Compound  Space group  Case  Theory  Remark  Result  measured
KLaTe2  R-3m  -  DFT (PBEsol)  -  hole conductivity effective mass (directional harmonic mean) 0.464 m_0  -
In3AlN4  R-3m  -  rev-vdW-DF2  doubtful  hole conductivity effective mass (directional harmonic mean) 0.673 m_0  -
ZnGeN2  R-3m  -  PBE+U  -  hole conductivity effective mass (directional harmonic mean) 0.682 m_0  -
zinc-blende GaP  -  -1.5% biaxial strain in the (001) plane  PBE+rVV10L  -  hole conductivity effective mass (directional harmonic mean) 0.207 m_0; elastic strain energy 4.228 meV per atom; average in-plane stress (tensile positive) -2.131 GPa  unstrained GaP (F-43m): hole mass 0.5 m_e (mean value)